Simulation summary

ferroelectric Pca2_1 ZrO2(001) film sandwiched between O-terminated RuO2(100) electrodes under short-circuit conditions, 8 cation planes thick, rutile RuO2 strained to fit the film, abrupt single-domain model, polarization counted from cubic fluorite, polarized from bottom to top, with one O moved from the film's outermost layer into the electrode at the bottom interface, one per 80 Å², neutral cell by r²SCAN+rVV10 (remark: not checked against measurements; an electrode reconstructed; the film's middle turned into the tetragonal phase) -> number of electrons donated by the defect to the bottom electrode's own atoms (Bader analysis) -0.06, electrons transferred from defect to top-electrode atoms (Bader) 0.51, q_Bader of the moved O -0.43 e, depth of the moved O beyond the electrode's first metal plane 1.73 Å
ferroelectric orthorhombic (Pca2_1) Hf0.5Zr0.5O2(111) sandwiched between short-circuited Ir(111) electrodes, 6 cation planes thick, ordered alloy, fcc Ir strained to fit the film, abrupt single-domain model, polarization counted from cubic fluorite, polarized from bottom to top, with one O vacancy just above cation plane 1 from the bottom (by its place in the cubic fluorite), on a site that is threefold in the bulk, one per 45 Å², neutral cell by r²SCAN+rVV10 (remark: not checked against measurements) -> number of electrons donated by the defect to the bottom electrode's own atoms (Bader analysis) 0.91, electrons transferred from defect to top-electrode atoms (Bader) 0.00